Calculated properties

Crystal & Space group & System & Method & Remark & Result \\
\hline
CuAu$_6$Pd & P4/mmm & neutral oxygen in an interstitial position (O$_{i}$), 32-atom supercell & GGA-PBEsol & - & density of states within about 0.4 eV of the Fermi level 0.328 states/eV per atom \\
PdYMg$_2$ & Cmcm & - & r²SCAN & - & density of states within about 0.4 eV of the Fermi level 0.527 states/eV per atom \\
Rh$_6$ZrGe$_4$ & P-6m2 & - & TPSS & - & density of states within about 0.4 eV of the Fermi level 0.478 states/eV per atom \\
Ca3YAl8 & P3m1 & neutral Al-on-Ca antisite (next to 12 Al, 1 Ca and 3 Y), 36-atom cell & r²SCAN & - & density of states within about 0.4 eV of the Fermi level 0.495 states/eV per atom \\
AuSc$_4$SeS$_2$ & P2/m & neutral selenium vacancy (V$_{Se}$), 32-atom supercell & LDA & - & density of states within about 0.4 eV of the Fermi level 0.624 states/eV per atom \\
Ru$_3$NbTa$_2$GeSi$_2$ & Amm2 & - & N12 & - & density of states within about 0.4 eV of the Fermi level 0.678 states/eV per atom \\
Au2AgSn & P4/mmm & neutral Au-on-Ag antisite, 32-atom cell & GGA-PBEsol & - & density of states within about 0.4 eV of the Fermi level 0.287 states/eV per atom \\
Cu$_3$Pt$_3$Ag$_2$ & R-3m & - & r²SCAN & - & density of states within about 0.4 eV of the Fermi level 0.411 states/eV per atom; energy of mixing from Pt5Cu3 and Ag5Cu3 in the R-3m structure 14.61 meV/atom \\
Co$_2$ZrBSi & I4mm & carbon at the boron position (C$_{B}$), substitution level 1/5 & HISS & - & density of states within about 0.4 eV of the Fermi level 0.255 states/eV per atom \\
NbHf$_4$C$_4$ & I4/m & - & HSE & - & density of states within about 0.4 eV of the Fermi level 0.325 states/eV per atom \\
Cu$_3$Pt & I4/mmm & palladium at the copper position (Pd$_{Cu}$) (site 2 of 2), substitution level 1/24 & GGA-PBEsol & - & density of states within about 0.4 eV of the Fermi level 0.438 states/eV per atom \\
Ag$_3$AsSe$_4$ & P-43m & silicon at the arsenic position (Si$_{As}$), substitution level 1/4 & LDA & - & density of states within about 0.4 eV of the Fermi level 0.468 states/eV per atom \\
GaZn$_2$Ir$_4$Mg & P4/mmm & - & TM & - & density of states within about 0.4 eV of the Fermi level 0.584 states/eV per atom \\
Au$_2$MgSrGe$_2$ & C2/m & indium at the gold position (In$_{Au}$), substitution level 1/8 & r²SCAN & - & density of states within about 0.4 eV of the Fermi level 0.372 states/eV per atom \\
Al$_{11}$ZnTi$_4$ & P4mm & gallium at the aluminum position (Ga$_{Al}$) (site 6 of 7), 4.55% Ga doping & HSE & - & density of states within about 0.4 eV of the Fermi level 0.277 states/eV per atom \\
Al$_3$PdTa$_2$ & P6$_3$/mmc & - & GGA-PBEsol & - & density of states within about 0.4 eV of the Fermi level 0.392 states/eV per atom; shear modulus (Hill average) 111.0 GPa; Young's modulus (Hill average) 276.1 GPa; elastic constant C11 318.7 GPa; elastic constant C12 88.03 GPa; elastic constant C13 113.4 GPa \\
GaZn$_3$Au$_4$Ca$_2$ & C222 & silver at the gold position (Ag$_{Au}$) (site 3 of 3), substitution level 1/12 & GGA-PBEsol & doubtful: the cells may differ in a second way, such as a distortion that only some of them made, so their differences needn't come from the stated change & density of states within about 0.4 eV of the Fermi level 0.406 states/eV per atom \\
Al$_4$Ga$_4$N$_5$As$_3$ & Cm & - & vdW-DF-cx & - & density of states within about 0.4 eV of the Fermi level 0.071 states/eV per atom \\
Ba2Rh5Ge4 & Fmmm & neutral Ba interstitial, 33-atom cell & r2SCAN+SOC & - & density of states within about 0.4 eV of the Fermi level 0.358 states/eV per atom \\
NbCaSr$_2$O$_6$ & P2$_1$/c & - & HISS & - & density of states within about 0.4 eV of the Fermi level 0.507 states/eV per atom \\
TaMo7N8 & Cm & neutral Mo vacancy (site 1 of 5), 32-atom cell & HISS & - & density of states within about 0.4 eV of the Fermi level 0.320 states/eV per atom \\
Zr2Ni2GeSb & Fdd2 & - & HISS & - & density of states within about 0.4 eV of the Fermi level 0.285 states/eV per atom \\
MgZr2Ir3 & P4/mmm & - & HSEsol & - & density of states within about 0.4 eV of the Fermi level 0.375 states/eV per atom \\
ordered Zr$_{0.5}$Ti$_{0.5}$Se$_2$ & P2/m & magnesium at the titanium position (Mg$_{Ti}$), substitution level 1/4 & r²SCAN & - & density of states within about 0.4 eV of the Fermi level 0.314 states/eV per atom \\